{"formula": "Sc3In3TiSe8", "sg": "R-3m", "xc": "r2SCAN+rVV10", "real part of the dielectric constant at a wavelength of 633 nm": 9.5, "optical dielectric constant (imaginary part, 633 nm)": 5.8}
{"formula": "La4CTe", "sg": "C2/c", "xc": "r2SCAN", "ρλ product along the least favorable axis [×10⁻¹⁶ Ω m²]": 48.8, "charge-current spin polarization Pj [%]": -2}
{"formula": "ZnNi3B", "sg": "P63/mmc, No. 194", "xc": "r2SCAN", "formation energy [eV per atom]": -0.16}
{"formula": "MgTaMoO6", "sg": "P42nm", "xc": "r2SCAN+U", "absolute value of the spin moment μS at the Mo site (SOC included) [Bohr magnetons]": 0.55, "spin contribution to the total magnetic moment with SOC [μB per formula unit]": 1.00}